First-principles data

- Si₂₇C₁₈O₄₅H₅₄ supercell representing low-k OSG (SiCOH) with 2 terminal methyls per 3 Si, one CO2 molecule: r²SCAN+rVV10 (remark: not checked against measurements; the glass is a bond-switching model; in some cells one of the path's saddles is unconfirmed, so the barrier may be too low, or a lower path may be missing, or what the saddle joins is unconfirmed, or the top is approximate, as no saddle converged) energy barrier for permeation from the gas phase to the highest saddle point on the most favourable path through the glass, median across 5 simulation cells -0.03 eV, E_top − E_gas for permeation, ZPE included (highest point of the easiest path through the glass above the free-gas level, 5-cell median) 0.00 eV, 5-cell median of the bottleneck energy on the easiest diffusion path through the glass, relative to the most stable site 0.38 eV, ZPVE-corrected diffusion energy barrier (top of the easiest percolation path through the glass, lowest-energy site taken as zero, median over 5 cells) 0.38 eV
- Rh-substituted CoSi₂(111) (Si-terminated, one Si → Rh, site depth 6.1 Å): rev-vdW-DF2 z(Rh) − z(top atoms of clean surface) -6.06 Å, Δr(Rh) relative to the lattice site 0.03 Å, shortest Rh–Co distance 2.35 Å, shortest Rh–Si distance 2.67 Å, Bader effective charge of Rh -0.32 e, maximum host-atom displacement 0.09 Å
- otherwise clean Si(001)-(2×1) with one subsurface Ge atom directly below the reaction site, reaction SiH3* → SiH2* + H* (decomposition of an adsorbed fragment; the group's H moves to a surface Si atom that is three or more bonds from its site, and its Si atom bonds to a surface Si atom that is bonded to its site) at the two atoms of one dimer (Si-SiH3 and Si-H), 2.36 nm² cell: transition-state theory on r²SCAN+rVV10 (remark: this method missed its lab check on barriers; a bare dimer is flat rather than buckled in some state; a spin crossing wasn't calculated; a structure isn't fully relaxed) log₁₀ of the first-order rate constant for barrier crossing at 400 °C, in s⁻¹ 5.7, log₁₀ of the first-order rate constant for barrier crossing at 600 °C, in s⁻¹ 7.3, log₁₀ of the first-order rate constant for barrier crossing at 800 °C, in s⁻¹ 8.2, log₁₀ of the first-order rate constant for barrier crossing at 1000 °C, in s⁻¹ 8.9
- the transition state of the gas-phase ligand exchange ZnCl2 + Si2H6 → ZnHCl + SiH3SiH2Cl, singlet path: ωB97X-D3(BJ) incipient Si–Cl bond distance 2.34 Å, Si–Cl Mayer bond order (forming bond) 0.65
- amorphous WO₃ slab with a surface OH density of 4.1 per nm², modeling the native oxide on tungsten, reaction Mo(C6H6)2 → Mo(C6H6)* + C6H6, 1.46 nm² cell, gas at 10 Pa: transition-state theory on rev-vdW-DF2//r²SCAN+rVV10 (remark: this method missed its lab check on sticking probabilities; a lower path may exist; a structure isn't fully relaxed; an upper limit; from a constrained structure, not a true saddle; may be too low, as electrons probably enter the slab's coarsely sampled conduction band; one patch of a glass that a learned potential made; with estimated vibrations) log10 of the reactive sticking probability at 250 °C -3.8
- CH₃CH₂O adsorbed on F-precovered Ir(111) with 11.6 F atoms per nm², 1.03 nm² cell: rev-vdW-DF2 net Bader charge of the adsorbate -0.19 e, work function change upon adsorption, ΔΦ -0.98 eV, highest-frequency harmonic mode of the adsorbate 3035 cm-1
- wurtzite GaN (P63mc), Pt on Ga's site, net spin 2 μB at charge +1 and 3 μB at charge 0: DD-r²SCAN (remark: such values missed their lab check) PL band width W(0 K) for electron capture by the +1 state 0.41 eV, luminescence band width at 0 K for capture of a hole by the defect with charge 0 0.36 eV
- vapor-phase ligand metathesis of BCl₃ with BH₃ giving BHCl₂ and BH₂Cl: transition-state theory with Eckart tunneling on PBE0-D3(BJ)//ωB97X-D3(BJ) (remark: not checked against measurements; overstated, as the saddle lies below the reactants) log10 of the high-pressure-limit rate constant (cm³ molecule⁻¹ s⁻¹) at 100 °C -11.0, log10 of the high-pressure-limit rate constant (cm³ molecule⁻¹ s⁻¹) at 200 °C -11.4, log10 of the high-pressure-limit rate constant (cm³ molecule⁻¹ s⁻¹) at 300 °C -11.6, log10 of the high-pressure-limit rate constant (cm³ molecule⁻¹ s⁻¹) at 400 °C -11.7
- transition state for gas-phase oxidative addition of H₂O to W(CO)₅ to give WH(OH)(CO)₅, singlet path: ωB97X-D3(BJ) O···H separation in the bond undergoing cleavage 1.57 Å, Mayer bond order of the scissile oxygen–hydrogen bond 0.22, incipient W–O bond distance 2.19 Å, W–O Mayer bond order (forming bond) 0.61, incipient W–H bond distance 1.74 Å, W–H Mayer bond order (forming bond) 0.52
- amorphous SiBCN with 8% H (modelled as Si28B24N54C8H10), one CO2 molecule, at one cell's bottleneck, centred 2.43 Å from the nearest atom of the undisturbed glass, closest contact O to H 1.92 Å, at the transition state: r²SCAN+rVV10 (remark: the glass is a bond-switching model; for the intact gas, which may also react with the glass; the gas reacts beyond the saddle) net molecular charge (Bader) -0.29 e, maximum bond length in the molecule 1.193 Å, largest atomic displacement u_max (glass atoms only) 0.21 Å, strain energy of the glass network 0.27 eV
- α-quartz SiO2 (P3221), Al on Si's site next to interstitial H, charge -1, spin 1/2, about C1 symmetry, nucleus: O with 1 Si at 1.57 Å and 1 Al at 1.73 Å, 2.42 Å from the atom with the most spin: r²SCAN on HSE06 geometries (remark: this charge is never the stable one; in a test radical the isotropic part was over 25% off the all-electron value) isotropic ¹⁷O hyperfine constant A_iso -12.9 MHz, uniaxial hyperfine constant b of the oxygen-17 nucleus (A∥ = a + 2b) -6.23 MHz
- the aqueous cleavage of the Si-O bond of Si(OSiH3)2(OH)-OSiH3 (a cluster model of SiO2) by water (helped by H3PO4), 3 further explicit waters, etchant at 1 mol/L, associative path: ωB97M-V/C-PCM//B3LYP-D4 (remark: this method missed its lab check) G(reactant complex) − G(separated reactants) at 25 °C 41.9 kJ mol⁻¹, free energy of the Si–O bond-forming transition state TS1 relative to the isolated reactants at 25 °C 58.2 kJ mol⁻¹, relative Gibbs energy of the intermediate adduct (25 °C, separated reactants taken as zero) 58.2 kJ mol⁻¹, relative Gibbs energy of TS2 at 25 °C (Si-O cleavage and 2 H transfers, separated reactants set to zero) 68.7 kJ mol⁻¹, ΔG of the product complex vs. separated reactants (25 °C) 28.9 kJ mol⁻¹